Simulation summary

| crystal | space group | method | result |
|---|---|---|---|
| La2CuS4 | P21/m | DFT (r2SCAN) | La 5d contribution to N(E$_F$) in states per eV per La atom 0.011; La 4f contribution to N(E$_F$) in states per eV per La atom 0.013; Cu 3d contribution to N(E$_F$) in states per eV per Cu atom 0.10; S 3p contribution to N(E$_F$) in states per eV per S atom 0.11 |
| YAgSn$_2$ | P4/mmm | DFT (r2SCAN) | Y 4d contribution to N(E$_F$) in states per eV per Y atom 0.54; Ag 4d contribution to N(E$_F$) in states per eV per Ag atom 0.056; Sn 5s contribution to N(E$_F$) in states per eV per Sn atom 0.067; Sn 5p contribution to N(E$_F$) in states per eV per Sn atom 0.38 |
| HfZr$_3$In$_2$C$_2$ | P3m1 | DFT (r2SCAN) | Hf 5d contribution to N(E$_F$) in states per eV per Hf atom 0.35; Zr 4d contribution to N(E$_F$) in states per eV per Zr atom 0.40; In 5s contribution to N(E$_F$) in states per eV per In atom 0.031; In 5p contribution to N(E$_F$) in states per eV per In atom 0.12; C 2p contribution to N(E$_F$) in states per eV per C atom 0.029 |
| FeRhPt$_3$ | Cmcm | DFT (r2SCAN) | Fe 3d contribution to N(E$_F$) in states per eV per Fe atom 0.36; Rh 4d contribution to N(E$_F$) in states per eV per Rh atom 0.94; Pt 5d contribution to N(E$_F$) in states per eV per Pt atom 0.57 |
| Ca$_3$Mg$_2$Ag | Cmmm | DFT (r2SCAN) | Ca 3d contribution to N(E$_F$) in states per eV per Ca atom 0.86; Ag 4d contribution to N(E$_F$) in states per eV per Ag atom 0.031 |
| Ca2NiP2 | C2/m | DFT (r2SCAN) | Ca 3d contribution to N(E$_F$) in states per eV per Ca atom 0.18; Ni 3d contribution to N(E$_F$) in states per eV per Ni atom 0.73; P 3p contribution to N(E$_F$) in states per eV per P atom 0.32 |
| CuPtAsS$_2$ | Cmc2$_1$ | DFT (r2SCAN) | Cu 3d contribution to N(E$_F$) in states per eV per Cu atom 0.024; Pt 5d contribution to N(E$_F$) in states per eV per Pt atom 0.046; As 4s contribution to N(E$_F$) in states per eV per As atom 0.014; As 4p contribution to N(E$_F$) in states per eV per As atom 0.016; S 3p contribution to N(E$_F$) in states per eV per S atom 0.032 |
| W$_2$B$_3$ | Imm2 | DFT (r2SCAN) | W 5d contribution to N(E$_F$) in states per eV per W atom 0.47; B 2p contribution to N(E$_F$) in states per eV per B atom 0.086 |
| La$_2$Pd$_3$InSn$_4$ | P-4m2 | DFT (r2SCAN) | La 5d contribution to N(E$_F$) in states per eV per La atom 0.53; La 4f contribution to N(E$_F$) in states per eV per La atom 0.10; Pd 4d contribution to N(E$_F$) in states per eV per Pd atom 0.19; In 5s contribution to N(E$_F$) in states per eV per In atom 0.039; In 5p contribution to N(E$_F$) in states per eV per In atom 0.14; Sn 5s contribution to N(E$_F$) in states per eV per Sn atom 0.041 |
| Mg3InSn | P21/m | DFT (r2SCAN) | In 5s contribution to N(E$_F$) in states per eV per In atom 0.11; In 5p contribution to N(E$_F$) in states per eV per In atom 0.43; Sn 5s contribution to N(E$_F$) in states per eV per Sn atom 0.085; Sn 5p contribution to N(E$_F$) in states per eV per Sn atom 0.48 |
| LaAl | Cmcm | DFT (r2SCAN) | La 5d contribution to N(E$_F$) in states per eV per La atom 0.41; La 4f contribution to N(E$_F$) in states per eV per La atom 0.050; Al 3p contribution to N(E$_F$) in states per eV per Al atom 0.16 |
| SrIn$_3$ | Cmcm | DFT (r2SCAN) | Sr 4d contribution to N(E$_F$) in states per eV per Sr atom 0.35; In 5s contribution to N(E$_F$) in states per eV per In atom 0.073; In 5p contribution to N(E$_F$) in states per eV per In atom 0.24 |